InGaZnO4 (amorphous, low density, 4.75 g/cm³), H on metal at an O vacancy holding one H (charge -1; with two electrons trapped on metals) | LAK on r²SCAN geometries (remark: such values missed their lab check, which had only other elements; a learned potential made the glass; most sites may ionize in a larger cell; some sites aren't minima in HSE06; some sites include a lasting rearrangement of the glass; most sites are probably less stable than at charge +1) | ²H C_Q magnitude (mean of 26 sites) 0.073 MHz | min abs(C_Q) for ²H over 26 sites 0.047 MHz | largest ²H NMR quadrupolar coupling magnitude C_Q in a set of 26 sites 0.102 MHz | 1σ variation over 26 sites in the unsigned ²H NMR quadrupolar coupling C_Q 0.014 MHz | site-averaged ²H quadrupolar coupling magnitude abs(C_Q) over 6 sites bonded to 1 Ga 0.076 MHz